PBEsol gives rock-salt aluminum arsenide in Fm$\bar{3}$m, #225 a DOS within ~0.2 eV of E$_F$ of 0.400 states/eV per atom, a Fermi velocity averaged over the Fermi surface of 7.562 10⁵ m/s and an energy relative to zinc blende of 205.4 meV/atom.
PBEsol predicts that Hf$_2$ZrMoN$_4$ in P$\bar{6}$m2, #187 (P-6m2 order with 14% unlike pairs) has a DOS within ~0.4 eV of E$_F$ of 0.425 states/eV per atom and a relative energy vs. P3m1 ordering of 2.890 meV/atom.
PBE gives CrMn$_2$Sn in Fm$\bar{3}$m, #225 (on the lattice of WMn2Sn) (remark: doubtful: the cells may be in different spin or electronic states, so their differences needn't come from the stated change) a DOS within ~0.2 eV of E$_F$ of 1.662 states/eV per atom, a Fermi velocity averaged over the Fermi surface of 1.942 10⁵ m/s, a spin polarization near the Fermi level of -51.81 % and a maximum local spin moment of 2.684 Bohr magnetons.
HSE06@PBE gives calcium cyanamide in R$\bar{3}$m, #166 (+2.4% uniaxial strain along [11-20]) a calculated bandgap of 4.63 eV.
PBE predicts that V$_6$PtSi in Pm$\bar{3}$, #200 has a formation energy per atom of -0.44 eV/atom.
optB88-vdW gives ordered In$_{0.5}$Ga$_{0.5}$S$_{0.25}$Se$_{0.75}$ in P3m1, #156 a calculated bandgap of 0.33 eV.
PBEsol predicts that BaAg$_2$SnS$_4$ in I222, #23 (+1% biaxial strain in the (001) plane) (remark: doubtful: the gap is so narrow that the bands may be inverted) has a m$_e$* of 0.30 m_0.
r2SCAN predicts that Bi2FeAlO6 in P4/mmm (remark: doubtful) has a maximum local spin moment of 3.693 Bohr magnetons.